First-principles data

compound  space group  theory  remark  result
Sc6Ir3Cu2Ag  Immm  PET-OMat-S (machine-learned potential)  -  volume 17.4 A^3/atom
Ag2AlGaSSe3  P1  r2SCAN-L  -  volume 23.9 A^3/atom
MgAs2O6  P-31m  DFT (PBEsol)  -  electron effective mass 0.35 m0
ZnGa2ZrN4  I-4  DFT (PBEsol)  -  lowest optical phonon frequency at Γ (imaginary shown as negative) 164.4 cm^-1; average electronic part of the relative permittivity 6.821; isotropically averaged refractive index n(λ → ∞) 2.612; refractive index difference n_e − n_o -0.046
Mg2C3  Pnnm  DFT (r2SCAN)  -  lowest optical phonon frequency at Γ (imaginary shown as negative) 109.6 cm^-1; average electronic part of the relative permittivity 5.148; isotropically averaged refractive index n(λ → ∞) 2.269
HfTiAl2  P4/mmm  hybrid DFT (HSE06)  without LO-TO splitting  highest phonon wavenumber at q = 0 (without LO–TO splitting) 313 cm^-1
Au2Al3  P-3m1  WC  -  near-Fermi-level density of states (DOS, window half-width ≈ 0.2 eV) 0.283 states/eV per atom
Au2InAlS2Se2  P1  DFT-LDA  doubtful: it includes the strain energy of another functional's geometry  heat of formation -0.41 eV/atom